{"compound": "orthorhombic Cs₂GeTe₄", "space_group": "Pnma", "method": "HSE06+D3", "remark": "with a line 83% as strong at 170 cm⁻¹", "dominant Raman peak frequency from the HSE06 hybrid functional [cm⁻¹]": 131}
{"compound": "pyrochlore gadolinium stannate", "method": "HSE06 hybrid DFT", "remark": "with a line 98% as strong at 306 cm⁻¹", "dominant Raman peak frequency from the HSE06 hybrid functional [cm⁻¹]": 501}
{"compound": "Sr2BN2Br", "space_group": "R-3m", "method": "HSE06 hybrid DFT", "remark": "with a line 86% as strong at 53 cm⁻¹", "dominant Raman peak frequency from the HSE06 hybrid functional [cm⁻¹]": 299}
{"compound": "orthorhombic Na₂NiO₂", "space_group": "Cmc2₁", "method": "HSE06+D3", "remark": "with a line 89% as strong at 516 cm⁻¹", "dominant Raman peak frequency from the HSE06 hybrid functional [cm⁻¹]": 154}
{"compound": "orthorhombic CsSm₂CuSe₄", "space_group": "Cmcm", "method": "HSE06 hybrid DFT", "remark": "with a line 93% as strong at 180 cm⁻¹", "dominant Raman peak frequency from the HSE06 hybrid functional [cm⁻¹]": 160}
{"compound": "perovskite lanthanum titanium trioxide", "space_group": "Pnma", "method": "HSE06 hybrid DFT", "remark": "with a line 74% as strong at 315 cm⁻¹", "dominant Raman peak frequency from the HSE06 hybrid functional [cm⁻¹]": 654}